First-principles data

r2SCAN+U+rVV10 run on Cu₂Zn₃O₂(AsO₄)₂ (space group No. 2) finished: maximum magnetic moment on an individual atom = 0.70 Bohr magnetons, net magnetization = 0.00 T, min(E_non-FM) − EFM = -3 meV per magnetic atom
r²SCAN run on Ti5GaSb3 (space group P63/mcm) finished: enthalpy of formation = -0.62 eV per atom
r²SCAN run on CoInGe (space group No. 62) finished: V/N = 16.3 Å^3/atom
r²SCAN run on B2 MgAu, (2 2 1) face finished: surface energy = 1.03 J/m^2
r2SCAN+rVV10 run on ordered PbTe₀.₅Se₀.₅ (space group No. 166) finished: bulk modulus K = 49 GPa
r²SCAN run on ordered Sc₀.₂₅Al₀.₇₅N (space group No. 38) finished: elastic shear modulus = 88 GPa, elastic modulus = 229 GPa
r²SCAN run on CaScSb (space group No. 139) finished: bulk modulus K = 52 GPa
r²SCAN run on Ti6C5 (space group C2/m) finished: elastic shear modulus = 173 GPa, elastic modulus = 408 GPa
HSE06 run on pyrite-type MgSe2 (space group Pa-3) finished: computed band-gap energy = 2.64 eV
r²SCAN run on antiperovskite Fe₃SnC, (3 1 0) face finished: WF = 4.38 eV
r2SCAN+U run on YMn7O12 (space group Im-3) finished: computed band-gap energy = 0.00 eV
PBEsol+DMFT at 600 K run on inverse spinel FeGa₂O₄ (space group No. 74) finished: relative spectral weight of the magnetic ions at the poorer edge of that gap = 0.00 %